Calculated properties

Compound & Symmetry & Theory & Remark & Energy of mixing ΔE$_{mix}$ (reference states: CaY$_2$Te$_2$Se$_2$ and CaSc$_2$Te$_2$Se$_2$, both in space group P2/m) [meV per atom] \\
\hline
ScYCaTe$_2$Se$_2$ & P2/m & RPBE & doubtful: it includes the strain energy of another functional's geometry & 9.416 \\